Calculated properties

With HSE06 at r²SCAN's lattice, we obtain for an O_P-Si_In pair in cubic InP (F-43m) (charge 0, Cs symmetry, local vibrational mode: the highest of 8, mainly a stretch of Si-O) an ω_harm (64-site cell, 1 k-point) of 898 1/cm.

Calculations on the band of the O-H stretch of hydrogen-bonded OH bonded to Si (one mode per cell) at the reacting site before the step O-Ru(EtCp)* + N2H4 → O-Ru(NHNH2)* + EtCpH (earlier: Ru(EtCp)(dmpd) binds at O-H and loses dmpd as Hdmpd; dmpd = 2,4-dimethylpentadienyl) on α-cristobalite SiO2(101) surface with 4.9 single silanol groups per nm² (slab model with a cell area of 1.6 nm²) with DFT (PBEsol) (remark: not checked against measurements; another conformer than in r2SCAN+rVV10; rough, from few k-points) yield a total in-plane IR intensity per cell (both components added) of 1500 km/mol.

With transition-state theory on HSE06-D3(BJ)//r²SCAN+rVV10, we obtain for the reaction H(g) + NH2* → NH* + H2(g) (abstraction by a radical) at a surface C atom on otherwise H-covered diamond(001)-2×1 (a neighbouring C bears H, 1.01 nm² cell) (remark: r2SCAN+rVV10 missed its lab check on barriers) a lg(r/s⁻¹) per free surface site, gas → TS, 1 Torr, 700 °C of 4.0, a lg(r/s⁻¹) per free surface site, gas → TS, 1 Torr, 900 °C of 4.3 and a lg(r/s⁻¹) per free surface site, gas → TS, 1 Torr, 1100 °C of 4.4.

With DFT (r2SCAN), we obtain for a V_O-H_i pair in α-quartz GeO2 (charge +1, C1 symmetry, atom: the defect's H, with 1 O as neighbours) a largest eigenvalue of the on-site force-constant matrix (all other atoms held fixed) of 35.8 eV/Å², an on-site IFC (intermediate axis, other atoms fixed) of 5.52 eV/Å², an on-site IFC (softest axis, other atoms fixed) of 1.83 eV/Å² and a harmonic zero-point energy difference (H minus D) of 89 meV.

Calculations on the reaction TiCpCl3* → TiCl3* + (Cp)* on Si-terminated C54-TiSi2(111) precovered with 7.3 CH3 per nm² (periodic surface cell of 1.36 square nanometres) with r²SCAN+rVV10//rev-vdW-DF2 (remark: the same calculation in rev-vdW-DF2 missed its lab check on clean surfaces' barriers; the surface itself rearranges; counts from the reactant's rearranged layer; the top may be too high, as its layer is in a higher form than the reactant's; may include a further rebuilding of the surface; only an estimate, as no saddle converged) yield an E_TS − E(gas-phase reactant) of 2.60 eV and a coverage-induced shift of the transition-state energy from its clean-surface value, both relative to the gas phase of 2.14 eV.

Calculations on a F_O-H_i pair in theta-Al2O3 (charge +1, spin 1/2, on the O site with 3 Al at a mean 1.83 Å, about C1 symmetry, nucleus: O with 3 Al at 1.73 to 1.84 Å, 2.51 Å from the atom with the most spin) with PBEsol on HSE06 geometries (remark: this charge is never the stable one) yield an isotropic ¹⁷O HFCC of -38.0 MHz, an anisotropic part b of the ¹⁷O hyperfine interaction (A∥ = a_iso + 2b) of -7.97 MHz, an e²qQ/h for ¹⁷O of 3.31 MHz and a Voronoi spin population of the atom of 0.050 electrons.

Calculations on the point defect Pd_i in clausthalite (PbSe) (using elemental reference phases for the atomic chemical potentials) with r²SCAN+rVV10 with HSE06 band edges (remark: a lower state may be missing; not checked against measurements) yield a formation energy (E_F = E_g/2) of 0.82 eV and a thermodynamically stable charge state at E_F = E_VBM + E_g/2 of 0.00 e.

With HSE06-D3(BJ)//r²SCAN+rVV10, we obtain for the reaction AsH3(g) + Cl* → AsH2* + HCl(g) (exchange with a surface group; the molecule's H atom bonds to the surface group's Cl atom, and the rest of the molecule stays on the surface) at a surface Ga atom on otherwise clean GaAs(110) surface (neighbouring As capped by H, 1.35 nm² simulation cell) (remark: not checked against measurements) a reactant adsorption energy (negative if bound) of -1.07 eV, an energy of reaction between isolated reactants and isolated products of 0.74 eV, an E(adsorbed products) − E(separated reactants), before desorption of 0.33 eV and a ΔE_des of the gaseous product of 0.41 eV.

With LDA + Kubo-Greenwood on PBEsol geometries, we obtain for amorphous Ti60C15N25 (melt-quenched, atoms at rest) (remark: the same calculation in r2SCAN missed its lab check on glasses; some light atoms bonded to each other; not fully relaxed; a learned potential made the glass) a ρ(T → 0) of 216 μΩ·cm.

With HSE06 ΔSCF on r²SCAN+rVV10 geometries, we obtain for a Mo atom (bonded to 6 F, and to O of the surface) of intact adsorbed MoF6 on hydroxylated (001) surface of monoclinic HfO2 with 7.6 bridging OH groups per nm² (coverage 0.95 × 10¹⁴ cm⁻²) (remark: not checked against measurements; at best metastable, as a reacted form is lower; less sure, as electrons probably drifted into a level that the hole pulls down; less sure for a transition metal in a compound) a Mo 3d5/2 BE shift from Mo with 6 bonded F neighbors in MoF6 vapor of -3.83 eV.

With G0W0@ωB97X-D3(BJ)//ωB97X-D3(BJ), we obtain for gaseous InMe2(NC4H8) (name: dimethyl(pyrrolidino)indium) an ionisation energy of occupied level 1, counted from the highest, degenerate levels grouped of 7.7 eV.

With RPBE on rescaled r²SCAN geometries, we obtain for the Mn_Cu-O_i pair in Cu (Fm-3m) (supercell of 108 sites, pair distance 1.90 Å, 4 shared host neighbours, O with 5 neighbouring Cu) (remark: not checked against measurements) a binding energy (positive for attraction) of 0.485 eV.

With DFT (r2SCAN), we obtain for amorphous aluminum tin zinc oxide (Al:Sn:Zn = 1:2:4 in atomic ratio) with interstitial hydrogen (Sn–H configuration (1.71 Å), 2.46 Å between H and the closest O, charge state q = -1) (remark: a learned potential made the glass; this method's wavenumbers just missed their lab check) a highest harmonic wavenumber of H of 1837 1/cm and a Bader net charge on hydrogen of -0.33 e.

Calculations on the reaction SiH2Cl2(g) → SiH2Cl* + Cl* (dissociative adsorption; SiH2Cl goes to the P atom and Cl to the Ge atom) at the two atoms of one dimer (bare Ge and bare P) on H-terminated Ge(001)-(2×1) except at the reaction site (2.56 nm² simulation cell) with transition-state theory on HSE06-D3(BJ)//r²SCAN+rVV10 with a ωB97M-V cluster correction (remark: r2SCAN+rVV10 missed its lab check on barriers) yield a lg(r/s⁻¹) per free surface site, gas → TS, 1 Torr, 300 °C of 0.3, a lg(r/s⁻¹) per free surface site, gas → TS, 1 Torr, 400 °C of 0.5, a lg(r/s⁻¹) per free surface site, gas → TS, 1 Torr, 500 °C of 0.6, a common logarithm of the rate constant in s⁻¹ for the adsorbed reactant to cross the barrier at 300 °C of 7.2, a common logarithm of the rate constant in s⁻¹ for the adsorbed reactant to cross the barrier at 400 °C of 7.9 and a common logarithm of the rate constant in s⁻¹ for the adsorbed reactant to cross the barrier at 500 °C of 8.4.

Calculations on a nitrogen adatom on rhodium (111) with DFT (PBEsol) yield a d_min(adatom–Rh) at the lowest-energy adsorption site of 1.88 Å, an elevation above the unadsorbed surface's outermost atom at the energetically lowest site of 1.06 Å, a net Bader charge at the lowest-energy adsorption site of -0.68 e, an unsigned Hirshfeld spin moment of the adatom in its ground-state adsorption site of 0.00 μB and an energy of the hcp hollow relative to the fcc hollow of -0.167 eV.

Calculations on Sc/V co-substituted Pca2₁ HfO2 (Sc on 6.25% of cation sites, V on 6.25% of cation sites) (fully relaxed (zero stress), one Hf28Sc2V2O64 SQS realization, single ferroelectric domain, Voigt axes 1 ∥ long lattice vector and 3 ∥ P counted from fluorite) with hybrid DFT (HSE06) (remark: not checked against measurements) yield a stiffness matrix element C44 of 78 GPa, a stiffness matrix element C55 of 49 GPa and a stiffness matrix element C66 of 91 GPa.